Compound; Symmetry; Case; Functional; Result
orthorhombic Hf2BC; Amm2, orthorhombic; -; rVV10; E_form -0.41 eV/atom
rhombohedral AlBiSbInO6; R3, rhombohedral; at 2 GPa; GGA-PBEsol; cell volume per atom 12.5 Å³/atom
orthorhombic NbNi2; Immm, orthorhombic; -; r2SCAN+SOC; density of states within about 0.2 eV of the Fermi energy 0.690 states/eV per atom
cubic BaAg5; F-43m, cubic; -; BLYP; E_form -0.22 eV/atom